Computed values

Within DFT-r2SCAN, tetragonal Ca7Sb3O2 (I4/mmm) is found to have an EFG V_zz (O) of 1.41 ×10²¹ V/m², a quadrupole asymmetry parameter for oxygen of 0.00, a modulus of the oxygen nuclear quadrupole coupling e²Qq/h of 0.875 MHz and a highest NQR transition frequency for O of 0.263 MHz.
monoclinic GaAlP2O8 (C2) was studied in DFT-r2SCAN, where its m_e* equals 0.58 m_e.
Within DFT-r2SCAN, orthorhombic In5MgSc2 (Amm2) is found to have an intraband plasma frequency of 4.25 eV, an RMS Fermi velocity of 6.00 ×10⁵ m/s, a λ × ρ_0 of 17.5 ×10⁻¹⁶ Ω m², a lowest plasma frequency ω_p of 4.05 eV, a maximum plasma energy ħω_p of 4.39 eV and a best-axis ρλ of 16.7 ×10⁻¹⁶ Ω m².
Within DFT-r2SCAN, hexagonal CuZr5Sb3 (P63/mcm) is found to have an average QTAIM charge of Zr of 1.18 e, an average QTAIM charge of Cu of -1.19 e and an average QTAIM charge of Sb of -1.57 e.
tetragonal PtRh2V3 (P4/mmm) was studied in DFT-r2SCAN, where its C11 equals 433 GPa, its C12 equals 78.6 GPa, its C13 equals 169 GPa, its C33 equals 395 GPa, its C44 equals 130 GPa and its C66 equals 49.3 GPa.
orthorhombic K3Rb4O2I3 (Immm) was studied in r²SCAN+SOC, where its r2SCAN E_g w/ SOC equals 1.36 eV.
Within r²SCAN+rVV10, Ca3LaSb3 (P213) is found to have a volume of 30.9 Å^3/atom.
Within DFT-r2SCAN, Ca4Rh2Zn3 (C2/m) is found to have a reflectivity for light of wavelength 450 nm of 45 %, a reflectivity for light of wavelength 550 nm of 49 %, a reflectivity for light of wavelength 633 nm of 55 % and a reflectivity for light of wavelength 650 nm of 56 %.
Within r²SCAN+rVV10, triclinic C2H8Cl3CuN (P-1) is found to have a slope of E_g versus pressure of -21.8 meV/GPa, a theoretical hydrostatic deformation potential of the gap (dE_g/dlnV) of 0.31 eV, a theoretical slope of the minimum direct gap vs. ln(V/V_0) of -0.03 eV, a normalized volume derivative of the magnetic moment, (V/M)(dM/dV) of 0.02 and a B of 14.0 GPa.
PdF3 (P321) was studied in DFT-r2SCAN, where its 4d orbital population per Pd atom (occupied states) equals 7.9, its mean energy of the filled palladium 4d states measured from the Fermi level equals -3.37 eV, its 2p orbital population per F atom (occupied states) equals 5.5 and its mean energy of the filled fluorine 2p states measured from the Fermi level equals -4.41 eV.
monoclinic VCaBaF7 (P21/c) was studied in r²SCAN+U, where its C46 equals -8.5 GPa.
tetragonal RuNi3Ca2Si4 (P-4m2) was studied in DFT-r2SCAN, where its volume-normalized absorption cross section of a small nanosphere in water (400–700 nm) equals 22 μm²/μm³ and its volume-normalized absorption cross section of a small nanosphere in water (700–1350 nm) equals 5.0 μm²/μm³.